Computed values

Within RPBE//r2SCAN+rVV10, the reaction O-WF5* + N2H4 → O-WF4(NHNH2)* + HF (co-reactant's ligand exchange; following O-H* + WF6 → O-WF5* + HF; the grafted W is bonded to one O of the surface) on alpha-cristobalite SiO2 (101) surface, single silanol coverage 4.9 /nm² (1.63 nm² cell) (remark: not checked against measurements) is found to have an adsorption energy before reaction (negative if bound) of -0.17 eV, a reaction energy (from the separated reactants to the separated products) of 1.21 eV, a reaction energy (from the separated reactants to the separated products, at the best site found) of 0.28 eV, a reaction energy (from the separated reactants to the adsorbed products, before desorption) of 1.28 eV and a desorption energy of the gaseous product of -0.07 eV.